[r2SCAN meta-GGA] rhombohedral Ti3PtSe6 in R-3: field gradient Vzz (Se) = 16.0 ×10²¹ V/m², field gradient's asymmetry (Se) = 0.02
[r2SCAN+rVV10] rhombohedral RuFrCl6 in R-3m: field gradient Vzz (Cl) = 18.7 ×10²¹ V/m², field gradient's asymmetry (Cl) = 0.02, quadrupole coupling size (Cl) = 36.9 MHz, highest NQR line (Cl) = 18.5 MHz
[r2SCAN meta-GGA] MgAg2Zn2 in C2/m: interband ε2 (3 eV) = 7.6, interband ε2 (5 eV) = 2.3
[r2SCAN shifted to the HSE06 gap+SOC] tetragonal AgTl2LiTe4 in I-4: refractive index at long wavelengths = 3.46, electronic permittivity = 12.0, refractive index at 589 nm = 3.08, birefringence at long wavelengths = 0.055, birefringence at 589 nm = 0.009, onset of direct absorption at 1 per μm = 0.56 eV